Computed values

the gas-phase protolysis Si(CH3)4 + PH3 → CH3Si(CH3)2PH2 + CH4; PW6B95-D3(BJ)//ωB97X-D3(BJ) (remark: the same calculation in ωB97M-V missed its lab check on activation energies); activation enthalpy at 298 K (from separated reactants, singlet path) 277.3 kJ/mol
h-BN, C$_\text{B}$-H$_\text{i}$, at the measured lattice, charge +1, spin 1/2, about C3v symmetry, nucleus: N with 1 C at 1.43 Å and 2 B at 1.47 Å, 2.03 Å from the atom with the most spin, mean of 3 alike; r2SCAN on HSE06 geometries (remark: this charge is never the stable one); quadrupole coupling eQVzz/h of ¹⁴N 2.64 MHz; net spin on the atom (in its Voronoi cell) 0.150 electrons